Compound	Space group	Case	Method	ZPL energy for electron capture by the +2 charge state [eV]	E_rel (e⁻ capture at q = +2) [eV]	Average vibrational quantum for electron capture by a centre of charge +2 [meV]	Lower bound on the electron–phonon coupling strength (Huang–Rhys S) for electron capture at defect charge +2	Classical NMP barrier (e⁻ capture, initial charge state +2) [eV]	Luminescence band width at room temperature for capture of an electron by the defect with charge +2 [eV]
HfO2 (hafnium dioxide)	No. 29	W(Hf) defect	r²SCAN with HSE06 band edges	3.12	0.82	80	10.3	1.62	0.63